Calculated properties

We ran HSE06 (partly with r²SCAN force constants) + T-matrix and Boltzmann transport on Ba on Si's site in 4H-SiC (P63mc) (4H polytype, quasi-cubic (k) Si site, charge -2, no free-carrier scattering, 1e20 defects/cm³, 300 K, relaxation-time approximation) (remark: the same calculation in r2SCAN missed its lab check on dopants that give free carriers; the defect's scattering is probably a little low; from a small supercell, whose images affect the defect strongly) and found that its frequency at which the cumulative κL reaches 50% of its total is 4.9 THz and its phonon mean free path ℓ at which the normalised accumulated κ is 50% is 120 nm.

When chlorine at a substitutional site (Cl_C) in cubic diamond (carbon) (net charge +2, 1 unpaired e⁻, 1E20 defects/cc, temperature 300 K, relaxation-time approx., free-carrier scattering omitted) is calculated with r²SCAN + T-matrix and Boltzmann transport (remark: this method missed its lab check on dopants that give free carriers; leaves out scattering by the defect's spin or reorientation), the frequency at which the cumulative κL reaches 50% of its total is 4.8 THz and the phonon mean free path ℓ at which the normalised accumulated κ is 50% is 1800 nm.

We ran HSE06 (partly with r²SCAN force constants) + T-matrix and Boltzmann transport on a substitutional lead impurity at the aluminum site (Pb_Al) in wurtzite aluminium nitride (-1 charge state, 1 × 10²⁰ defects per cm³, at 300 K within the relaxation time approximation, excluding scattering by free carriers) (remark: the same calculation in r2SCAN missed its lab check on dopants that give free carriers; the defect's scattering is probably a little low) and found that its frequency at which the cumulative κL reaches 50% of its total is 7.0 THz and its phonon mean free path ℓ at which the normalised accumulated κ is 50% is 40 nm.

When a substitutional antimony impurity at the gallium site (Sb_Ga) in corundum-type gallium sesquioxide (+2 charge state, 1 × 10²⁰ defects per cm³, at 300 K within the relaxation time approximation, excluding scattering by free carriers) is calculated with PBEsol (partly with r²SCAN force constants) + T-matrix and Boltzmann transport (remark: the same calculation in r2SCAN missed its lab check on dopants that give free carriers; the defect's scattering is probably a little low), the frequency at which the cumulative κL reaches 50% of its total is 2.4 THz and the phonon mean free path ℓ at which the normalised accumulated κ is 50% is 65 nm.